DFT results

1. cubic LiLuNiPb (F-43m): GGA-PBEsol bulk elastic modulus 86 GPa
2. Pt2Te (P63/mmc): GGA-PBEsol bulk elastic modulus 172 GPa